Computed values

We ran optB88-vdW on NaLi<sub>2</sub>AgIn<sub>2</sub>Ga<sub>2</sub>S<sub>8</sub> (No. 5) and found that its energy of mixing ΔE<sub>mix</sub> (reference states: NaLiInGaS<sub>4</sub> and LiAgInGaS<sub>4</sub>, both in space group I-4) is 1.833 meV per atom.